Computed values

According to PET-OMat-S (machine-learned potential), Pd2BaNSb in P4mm, No. 99 has a volume per atom of 22 Å³/atom. At the PET-OMat-S (machine-learned potential) level, Y3Au3SeS5 in R3, No. 146 shows a volume per atom of 25 Å³/atom. According to PBEsol, NbGeSb in P4/nmm, No. 129 has a calculated VBM–CBM gap of 0.0 eV. At the r2SCAN level, the (0 0 1) surface of NaKTe in Pnma, No. 62 (4.6 Å thin film) shows an ionization potential (IP) of 3.3 eV. At the PBEsol level, Ni2AsBi in P-6m2, No. 187 shows an average DOS within approximately ±0.2 eV of the Fermi level of 0.606 states/eV per atom and a ⟨vF⟩ of 5.610 10⁵ m/s. At the PBE level, the (001) surface of TaNbW2 in C2/c (6.9 Å film) shows an electron work function of 4.7 eV. At the r2SCAN level, Al substituting for Be in BeCo in Pm-3m (1 in 16) shows an average DOS within approximately ±0.4 eV of the Fermi level of 0.702 states/eV per atom, a spin polarization P close to the Fermi level of -39.66 % and a max. atomic spin moment ms of 0.939 μ_B. At the r2SCAN level, the neutral point defect V_{N} (next to 2 Ti and 4 Zr) in ordered Ti0.5Zr0.5N in P4/mmm, No. 123 (32-atom supercell) shows an average DOS within approximately ±0.4 eV of the Fermi level of 0.436 states/eV per atom. At the BLYP level, Cs4HFI2 in Cmmm, No. 65 (remark: doubtful) shows a harmonic average of the effective mass of holes over crystal directions of 6.223 m₀. According to PBE+D3(BJ), As substituting for Se (next to 1 Hf and 2 Ti) in HfTiS2Se2 in Pm (1 in 8) has a substitution energy E_sub of 1.7 eV. According to PBE+D3(BJ), an ultrathin sheet of CuSe (copper monoselenide) in P4/nmm, No. 129 (4L) has an energy of cleavage of 0.8 J/m2. According to PBE, an ultrathin sheet of SnPbSe2Te in R3m, No. 160 (2L) (remark: doubtful) has an electron work function of 5.9 eV. At the PBE0@PBE level, the (0 0 1) surface of rock-salt barium monoselenide (6.7 Å thin film) shows an ionization potential (IP) of 5.2 eV. As measured, BaSe (cubic, Fm-3m) has an ionisation energy of 4.7 eV (298 K, photoelectric threshold). According to PBEsol, the neutral point defect Bi_{S} in alpha-NaFeO2-type potassium bismuth disulfide (28-atom supercell) has a total spin moment per cell of 0.987 μ_B and a max. atomic spin moment ms of 0.207 μ_B. According to r2SCAN, 6H-perovskite Ru2Ba3LiO9 (remark: not the ground state) has an average DOS within approximately ±0.4 eV of the Fermi level of 0.255 states/eV per atom, a spin polarization P close to the Fermi level of 98.31 % and a max. atomic spin moment ms of 1.215 μ_B. At the PBEsol+D3 level, KBiO3 (potassium bismuthate) in R-3c, No. 167 shows a formation energy from the elements of -1.2 eV atom⁻¹.